DFT results

RbNaSn2P2 (space group P-6m2), gap: HSE06, wavelength: 589, thickness: 500
functional: an independent-particle absorption spectrum (r²SCAN, shifted to HSE06's gap)
calculated offset of the absorption edge above E$_{g}$: 0.14 eV
spread of the absorption onset energy E$_{onset}$ between polarisations: 0.85 eV
absorption coefficient at 589 nm: 8.35 per μm
maximum theoretical power conversion efficiency (PCE) of a solar absorber layer 500 nm thick: 26.4 %
refractive index at 589 nm: 3.50
birefringence at a wavelength of 589 nm: 1.298

HfAgF$_{5}$ (space group I$\bar{4}$), gap: HSE06, wavelength: 589, thickness: 500
functional: an independent-particle absorption spectrum (PBEsol, shifted to HSE06's gap)
calculated offset of the absorption edge above E$_{g}$: 0.57 eV
spread of the absorption onset energy E$_{onset}$ between polarisations: 0.80 eV
absorption coefficient at 589 nm: 0.00 per μm
maximum theoretical power conversion efficiency (PCE) of a solar absorber layer 500 nm thick: 0.0 %
refractive index at 589 nm: 1.49
birefringence at a wavelength of 589 nm: 0.056

LiGeSbTe$_{3}$ (space group Cc), gap: own, wavelength: 589, thickness: 500
functional: r²SCAN+rVV10
calculated offset of the absorption edge above E$_{g}$: 0.03 eV
calculated Kane energy E$_{P}$ of the lowest direct interband transition: 3.88 eV
refractive index at 589 nm: 4.03
birefringence at a wavelength of 589 nm: 1.157

Na$_{2}$B$_{2}$F$_{4}$H$_{4}$ (space group P1), gap: G0W0, wavelength: 157, thickness: 500
functional: an independent-particle absorption spectrum (r²SCAN, shifted to G0W0's gap)
calculated offset of the absorption edge above E$_{g}$: 0.04 eV
refractive index at 157 nm: 1.47
birefringence at a wavelength of 157 nm: 0.028